Simulation summary

OH/H-terminated Si(100)-(2×1) (one of each per dimer, all OH on the same side of the dimer row), O atom (in a molecule with no bond to the surface; bonded to C; accepting 2 H bonds from O) of intact adsorbed acetone, coverage 0.85 per nm²
functional: PBEsol ΔSCF on r2SCAN+rVV10 geometries
remark: the surface is metastable, as it has a lower form; at best metastable, as a reacted form is lower; less sure, as electrons probably drifted into a level that the hole pulls down; a charge-transfer final state, so the main line may lie higher
BE(O 1s) relative to E<sub>vac</sub> of the surface prior to adsorption (single-line experimental calibration): 537.18 eV

hydroxylated hexagonal La2O3(0001), with 10.0 OH per nm², surface O atom (bonded to 2 La, and to Ti of the adsorbate; level with the adsorbate-free surface's top heavy atom; one of 2 alike) beside the adsorbed product of the step O-H* + O-Ti(NMe2)3* → (O)2Ti(NMe2)2* + HNMe2 (earlier: Ti(NMe2)4 binds at O-H and loses NMe2 as HNMe2), coverage 0.83 per nm²
functional: r2SCAN ΔSCF on r2SCAN+rVV10 geometries
remark: its lab check passed, but had no case like this; one of several forms of this termination; the surface is metastable, as it has a lower form; the product may have lower forms; a little less sure, as it converged slowly
BE(O 1s) relative to E<sub>vac</sub> of the surface prior to adsorption (single-line experimental calibration): 533.15 eV

clean surface of Al<sub>2</sub>O<sub>3</sub> in the amorphous phase, surface O atom (bonded to 2 Al, and to C of the adsorbate; 0.1 Å above the adsorbate-free surface's top heavy atom) beside intact adsorbed acetylacetone (enol), coverage 0.90 per nm²
functional: r2SCAN ΔSCF on r2SCAN+rVV10 geometries
remark: one small patch, and a learned potential made the glass; at best metastable, as a reacted form is lower
BE(O 1s) relative to E<sub>vac</sub> of the surface prior to adsorption (single-line experimental calibration): 538.13 eV
binding energy offset of the oxygen 1s photoemission peak from the substrate's own peak: 1.26 eV
initial-state term of ΔE<sub>B</sub>(O 1s) relative to the substrate line: 1.02 eV
final-state contribution to the O 1s core-level shift relative to the substrate peak: 0.24 eV

non-crystalline HfO<sub>2</sub> carrying 6.7 OH per nm² of surface, surface O atom (bonded to H and Hf, and to Ta of the adsorbate; 0.2 Å above the adsorbate-free surface's top heavy atom) beside the adsorbed product of the step O-H* + Ta(NtBu)(NEt2)3 → O-Ta(NtBu)(NEt2)2* + HNEt2, coverage 0.84 per nm²
functional: HSE06 ΔSCF on r2SCAN+rVV10 geometries
remark: its lab check passed, but had no case like this; one small patch, and a learned potential made the glass; the product may have lower forms
BE(O 1s) relative to E<sub>vac</sub> of the surface prior to adsorption (single-line experimental calibration): 536.43 eV
binding energy offset of the oxygen 1s photoemission peak from the substrate's own peak: 2.08 eV